Simulation summary

TiHfSi2O8 in Immm by MS2 (remark: doubtful: it includes the strain energy of another functional's geometry) → mixing energy relative to TiSiO4 and HfSiO4 in the Cmmm structure 6.235 meV/atom
In4As3P in P-43m, Ge substituting for As, 1 in 12 by PBE+D3(BJ) (remark: doubtful: it includes the strain energy of another functional's geometry) → substitutional energy 1.15 eV
SnGeN2 in Ima2, (010) surface, 7.7 Å film by HSE06@PBE → E_vac − E_CBM 3.04 eV
PdNiGe2 in Pmn21, (100) surface, 5.3 Å film by DFT-PBE → average distance from each atom to its closest neighbor 2.387 Å, slab thickness d between the centres of the outermost atoms 3.603 Å, minimum nearest-neighbour distance 2.331 Å
Zn2Ni2SbAs in P4mm, neutral Zn monovacancy, 24-atom cell, from the pure elements by DFT-PBEsol (remark: doubtful) → defect formation energy 0.94 eV
(0 0 1) RhLi4H4 surface in I4/m, 4.0 Å film by PET-MAD-S 1.6 (machine-learned potential) → γ_surf 0.60 J m⁻²
A15 trimolybdenum silicide, neutral Mo-on-Si antisite, 32-atom cell, Si-rich by DFT-PBE → defect formation energy 2.79 eV
InSe (indium monoselenide) in R3m, 2D sheet, 1 layer by rev-vdW-DF2 → ionization energy 6.16 eV